amorphous In-Ga-Zn-O (In:Ga:Zn = 2:1:2), In atom (with a share of the trapped electrons; neighbours O at 2.11, 2.12, 2.14 and 2.31 Å; nearest metal Ga at 2.75 Å; 1.92 Å from the defect) at an O vacancy (charge 0; the missing O was bonded to 3 In and 1 Ga; nearest metals Ga at 1.6 Å, In at 1.9 Å, In at 2.4 Å, In at 2.4 Å and Ga at 3.5 Å); DFT (r2SCAN) (remark: not checked against measurements; a learned potential made the glass; with the core hole its sign may differ); initial-state In 1s binding-energy shift (relative to its element's mean in the defect-free film): 0.41 eV; initial-state In 1s binding-energy shift (relative to the same atom without the defect): 0.14 eV
a-InGaZnO₄ model prepared by cooling at 270 K/ps, In atom (bonded to 6 O; 2.87 Å from the defect) at an O vacancy holding two H (charge +2; as one H on metal and a hydroxyl; the missing O was bonded to 2 In and 2 Zn; nearest metals Zn at 1.7 Å, Zn at 1.9 Å, In at 2.9 Å, In at 3.4 Å and Ga at 3.5 Å); DFT (r2SCAN) (remark: not checked against measurements; a learned potential made the glass; includes a lasting rearrangement of the glass; without the cell's charged background, about 0.2 eV higher per unit of positive charge; with the core hole its sign may differ); initial-state In 1s binding-energy shift (relative to its element's mean in the defect-free film): 0.12 eV; initial-state In 1s binding-energy shift (relative to the same atom without the defect): 0.37 eV
amorphous In-Ga-Zn oxide (In:Ga:Zn = 10:1:1), In atom (bonded to 7 O; to 6 O without the defect; 3.57 Å from the defect) at interstitial H (charge -1; as a hydroxyl; nearest metals Ga at 2.4 Å, In at 2.8 Å, In at 3.0 Å, In at 3.1 Å and In at 3.1 Å); DFT (r2SCAN) (remark: not checked against measurements; a learned potential made the glass; metals trap two of the electrons, and in HSE06 such forms are almost never as stable as charge +1; includes a lasting rearrangement of the glass; without the cell's charged background, about 0.2 eV higher per unit of positive charge; with the core hole its sign may differ); initial-state In 1s binding-energy shift (relative to its element's mean in the defect-free film): -0.21 eV; initial-state In 1s binding-energy shift (relative to the same atom without the defect): -0.03 eV
In₂O₃ with an amorphous structure, In atom (bonded to 6 O; 2.64 Å from the defect) at interstitial H (charge -1; as a hydroxyl; nearest metals In at 2.6 Å, In at 2.7 Å, In at 2.8 Å, In at 2.9 Å and In at 3.0 Å); DFT (r2SCAN) (remark: not checked against measurements; a learned potential made the glass; metals trap two of the electrons, and in HSE06 such forms are almost never as stable as charge +1; includes a lasting rearrangement of the glass; without the cell's charged background, about 0.2 eV higher per unit of positive charge; with the core hole its sign may differ); initial-state In 1s binding-energy shift (relative to its element's mean in the defect-free film): -0.18 eV; initial-state In 1s binding-energy shift (relative to the same atom without the defect): -0.17 eV
a-In-Zn-O (cation ratio In:Zn = 1:3), In atom (bonded to 6 O; 3.91 Å from the defect) at an O vacancy (charge +2; the missing O was bonded to 1 In and 4 Zn; nearest metals Zn at 2.0 Å, Zn at 2.0 Å, In at 2.3 Å, Zn at 2.8 Å and Zn at 2.9 Å); DFT (r2SCAN) (remark: not checked against measurements; a learned potential made the glass; without the cell's charged background, about 0.2 eV higher per unit of positive charge; with the core hole its sign may differ); initial-state In 1s binding-energy shift (relative to its element's mean in the defect-free film): -0.04 eV; initial-state In 1s binding-energy shift (relative to the same atom without the defect): 0.03 eV
amorphous In-Ga-Zn-O (In:Ga:Zn = 3:1:2), In atom (neighbours O at 2.14, 2.17, 2.17, 2.21, 2.28 and 2.45 Å; nearest metal Zn at 3.16 Å), non-defective cell, melt-quench realization 2; DFT (r2SCAN) (remark: not checked against measurements; a learned potential made the glass); initial-state In 1s binding-energy shift (relative to its element's mean in the defect-free film): 0.20 eV
a-In-Ga-O (cation ratio In:Ga = 2:1), In atom (bonded to 5 O; 3.47 Å from the defect) at interstitial H (charge -1; as H on metal; nearest metals In at 1.8 Å, In at 2.2 Å, In at 2.5 Å, In at 3.0 Å and In at 3.2 Å); DFT (r2SCAN) (remark: not checked against measurements; a learned potential made the glass; usually not the lowest form at this charge; includes a lasting rearrangement of the glass; without the cell's charged background, about 0.2 eV higher per unit of positive charge; with the core hole its sign may differ); initial-state In 1s binding-energy shift (relative to its element's mean in the defect-free film): 0.04 eV; initial-state In 1s binding-energy shift (relative to the same atom without the defect): 0.11 eV
amorphous In-Ga-Zn-O (In:Ga:Zn = 4:2:3), In atom (bonded to 6 O; 2.50 Å from the defect) at interstitial H (charge -1; as a hydroxyl; nearest metals Zn at 2.5 Å, In at 2.5 Å, In at 2.5 Å, In at 2.7 Å and Zn at 2.9 Å); DFT (r2SCAN) (remark: not checked against measurements; a learned potential made the glass; it may ionize in a larger cell; metals trap two of the electrons, and in HSE06 such forms are almost never as stable as charge +1; without the cell's charged background, about 0.2 eV higher per unit of positive charge; with the core hole its sign may differ); initial-state In 1s binding-energy shift (relative to its element's mean in the defect-free film): 0.44 eV; initial-state In 1s binding-energy shift (relative to the same atom without the defect): 0.01 eV